DFT results

r²SCAN+rVV10 predicts that an orthorhombic V₃B₄(110)/tetragonal Sn(100) stack has a work of separation W_sep of 2.39 J/m2, a shortest interatomic distance across the interface of 2.36 Å and a Φ(V₃B₄) − Φ(Sn) of 0.739 eV.

r²SCAN+rVV10 with HSE06 band edges predicts that the cubic LaAlO₃(110)/orthorhombic AlGaN₂(100) [wurtzite (11-20)] heterojunction, coincidence cell 2 has a hole barrier from LaAlO₃ into AlGaN₂ of -1.74 eV and an electron barrier from AlGaN₂ into LaAlO₃ of -1.26 eV.

r²SCAN+rVV10 with HSE06 band edges predicts that the cubic CdTe(111)B/monoclinic Lu₂SiO₅(111̄) heterojunction has a hole barrier from CdTe into Lu₂SiO₅ of 2.98 eV and an electron barrier from Lu₂SiO₅ into CdTe of -2.25 eV.

r²SCAN+rVV10 predicts that a hexagonal WN(101̄0)/tetragonal Ba₂ZrO₄(001) stack (remark: this method failed a lab check: work of separation) has a work of separation W_sep of 1.47 J/m2.

r²SCAN+rVV10 with HSE06 band edges gives a MgCl₂/MoS₂ heterobilayer (remark: this method failed a lab check: barrier for holes) a hole barrier from MoS₂ into MgCl₂ of 2.95 eV.

r²SCAN+rVV10 gives a cubic LiCl(100)/orthorhombic Cs₂Se₃(010) stack a work of separation W_sep of 0.277 J/m2, a shortest interatomic distance across the interface of 2.67 Å and an interface dipole potential of 0.821 eV.

r²SCAN+rVV10 predicts that Pnma NiSi(001) on I4/mmm Ca4As2O(001) (remark: this method failed a lab check: work of separation) has a work of separation W_sep of 1.34 J/m2.

r²SCAN+rVV10 with HSE06 band edges predicts that hexagonal Tc(0001)/orthorhombic Ag₂SO₄(001) (remark: this method failed a lab check: a barrier's change between two metals on one substrate) has a Schottky barrier to the conduction band of 1.38 eV and a Schottky barrier to the valence band of 1.78 eV.

r²SCAN+rVV10 with HSE06 band edges gives the rhombohedral MoS₂(0001)/trigonal Ge₂As₂Te₅(0001) heterojunction a hole barrier from MoS₂ into Ge₂As₂Te₅ of -0.705 eV and an electron barrier from Ge₂As₂Te₅ into MoS₂ of 0.254 eV.

r²SCAN+rVV10 gives monolayer InSe on TaN(110) (remark: the sheet didn't stay whole) an unrelaxed work of separation W_sep of 3.85 J/m2, an interfacial separation d_int of 2.09 Å, a contact work function of 4.35 eV and a vacuum level (VL) shift due to the added sheet of 1.00 eV.

r²SCAN+rVV10 with HSE06 band edges predicts that cubic Ir(110)/rhombohedral YOF(011̄2), coincidence cell 3 (remark: this method failed a lab check: a barrier's change between two metals on one substrate) has a Schottky barrier to the conduction band of 2.99 eV and a Schottky barrier to the valence band of 3.67 eV.

r²SCAN+rVV10 gives a (102) slab of BiCuOTe [P4/nmm] a WF of 4.1 eV.

r²SCAN+rVV10 predicts that a tetragonal CuGaSe₂(110)/SiC(110) [F4̄3m] stack has a work of separation W_sep of 1.56 J/m2, a shortest interatomic distance across the interface of 1.96 Å and an interface dipole potential of -0.447 eV.

r²SCAN+rVV10 predicts that Fd-3m YNi2(110) on Pm-3m NdZn(110) has a work of separation W_sep of 2.86 J/m2, a shortest interatomic distance across the interface of 2.30 Å and a Φ(YNi₂) − Φ(NdZn) of 0.539 eV.

r²SCAN+rVV10 with HSE06 band edges gives a film of NiAl(110) on polar orthorhombic hafnia-type HfO₂(100) a Schottky barrier to the conduction band of 1.81 eV.

a dielectric-dependent hybrid + spin-orbit coupling predicts that a CaZrO₃/BaGe₀.₇₅Hf₀.₂₅O₃ heterostructure on a (001) SrSnO₃ substrate (remark: this method failed a lab check: barrier for electrons) has an electron barrier from CaZrO3 into BaGe0.75Hf0.25O3 of -2.35 eV.

r²SCAN+rVV10 gives a D88 Ti₅Si₃(101̄0)/CsCl-type YAg(110) stack a work of separation W_sep of 3.04 J/m2, a shortest interatomic distance across the interface of 2.63 Å and a Φ(Ti₅Si₃) − Φ(YAg) of 0.506 eV.

r²SCAN+rVV10 gives Fm-3m Al(110) on Pm-3n Mo3Ga(110) a work of separation W_sep of 4.56 J/m2, a shortest interatomic distance across the interface of 2.54 Å and a Φ(Al) − Φ(Mo₃Ga) of 0.307 eV.

r²SCAN+rVV10 with HSE06 band edges predicts that cubic TiN(100)/tetragonal BaTe₃(100) (remark: this method failed a lab check: a barrier's change between two metals on one substrate) has a Schottky barrier to the conduction band of 0.853 eV and a Schottky barrier to the valence band of 0.530 eV.

r2SCAN predicts that the CdS(0001)–MoSi₂ interface has an interface energy per unit area of 1.40 J/m2.

r²SCAN+rVV10 predicts that an orthorhombic YCuS₂(100)/cubic C(111) stack has a shortest interatomic distance across the interface of 1.85 Å.

r²SCAN+rVV10 with HSE06 band edges gives cubic TiC(100)/cubic K₂SnCl₆(100) (remark: this method failed a lab check: a barrier's change between two metals on one substrate) a Schottky barrier to the conduction band of 0.765 eV and a Schottky barrier to the valence band of 2.93 eV.

r²SCAN+rVV10 predicts that a cubic GaAs(111)B/orthorhombic RuGa₂(001) stack has a work of separation W_sep of 1.55 J/m2, a shortest interatomic distance across the interface of 2.39 Å and an interface dipole potential of -0.108 eV.

r²SCAN+rVV10 predicts that a β-TeO₃(011̄2)/cubic HfO₂(110) stack has a work of separation W_sep of 1.19 J/m2, a shortest interatomic distance across the interface of 2.05 Å and an interface dipole potential of 2.65 eV.